Computed values

tetragonal YbRu2P2 (I4/mmm), neutral Ru-on-Yb antisite, supercell of 25 atoms by GGA-PBEsol (remark: doubtful: the average over energy may be far from the value at the Fermi level itself, and can even change the other way) => N(E) within ~0.4 eV of EF 1.899 states/eV per atom
PdNiSn, slab model of the (010) surface, film thickness ~9 Å, plane indexed on the ordered lattice, Ag replacing the outermost Pd atoms by HSE06 hybrid DFT => calculated band gap 0.0 eV
orthorhombic iron(II) selenate (Pmn2_1) by GGA-PBEsol (remark: not the ground state; without LO-TO splitting) => ω_max(Γ) 735 cm-1
tetragonal MgAs2 (I4_122), Be dopant on a Mg site, 1 in every 16 substituted by r2SCAN meta-GGA => lattice parameter a 7.898 Å, c lattice constant 4.566 Å, mean dopant-site bond length (CN = 4) 2.419 Å, relative change in volume per atom -1.966 %
monoclinic V3WRh8 (C2/m) by HSE06 hybrid DFT => calculated band gap 0.0 eV
monoclinic BiSb3Se4Te2 (Cm), nanosheet, 3 layers thick by r2SCAN+D3(BJ) (remark: doubtful) => energy of cleavage 0.3 J/m^2
YSbS3 (P21/m), (010) surface, 12.2 Å film by HISS (remark: doubtful: it includes the strain energy of another functional's geometry) => specific surface energy 0.5 J/m^2
hexagonal Mg5Au3 (P6_3/mcm) by HSE06 hybrid DFT (remark: doubtful) => N(E) within ~0.4 eV of EF 0.288 states/eV per atom
(110)-oriented monoclinic Ti3Nb2Ru5 surface (P2/m), 11.2 Å thin film by HSE06 hybrid DFT => calculated band gap 0.0 eV
(11-20)-oriented rhombohedral LuBiO2 surface (R-3m), 6.8 Å thin film by r2SCAN meta-GGA => E_vac − E_CBM 2.6 eV
Ba2AuSb (Fm-3m), (110) surface, 11.5 Å film by r2SCAN meta-GGA => E_vac − E_CBM 2.5 eV
CaCuAl (Pnma) by HSE06 hybrid DFT => N(E) within ~0.4 eV of EF 0.301 states/eV per atom
ζ-Cu10Sn3 (P6_3/m), Bi dopant on a Sn site, 1 in every 6 substituted by vdW-DF-C09 => N(E) within ~0.4 eV of EF 0.245 states/eV per atom
rhombohedral BaNi2Si (R-3m) by MACE-MPA-0 (machine-learned potential) => volume 20 Å³/atom
(010)-oriented monoclinic Cd3Hg2S2Te3 surface (Cm), 6.6 Å thin film by HSE06 hybrid DFT => calculated band gap 2.0 eV
(100)-oriented orthorhombic CaHOF surface (Pmn2_1), 8.8 Å thin film by DFT-LDA => calculated smallest direct gap 3.980 eV
orthorhombic Cu2InAlO4 (Imm2), Mg dopant on an Al site, 1 in every 4 substituted by r2SCAN meta-GGA => substitutional energy 1.5 eV
BaPb2Br3I3 (P-6) by GGA-PBEsol => vt (polycrystal) 1.498 km/s, θD from elastic constants 156.5 K
(11-20)-oriented hexagonal EuCdPb surface (P6_3mc), 5.0 Å thin film by HSEsol (remark: doubtful) => E_vac − E_CBM 3.3 eV
(001)-oriented tetragonal MnIr4 surface (I4/m), 3.8 Å thin film by GGA-PBEsol (remark: not the ground state; doubtful) => total magnetic moment per atom 0.7 Bohr magnetons per atom
monoclinic Mg3Y4Co2 (P2/m) by optB88-vdW => N(E) within ~0.4 eV of EF 0.929 states/eV per atom
AgCuInGaSe4 (I-4), Tl substituting for In, 1 in 4 by r2SCAN+D3(BJ) => calculated energy gap between occupied and unoccupied states 0.163 eV
tetragonal MgRu2Ge2 (I4/mmm), Mn dopant on a Mg site, 1 in every 5 substituted by HSE06 hybrid DFT => N(E) within ~0.4 eV of EF 0.196 states/eV per atom, spin polarization near the Fermi level -5.78 %, net spin magnetization integrated over the cell 4.902 Bohr magnetons, largest atomic spin magnetic moment 4.752 Bohr magnetons
rhombohedral PdPt3Te8 (R-3) by r2SCAN meta-GGA => volume 25 Å³/atom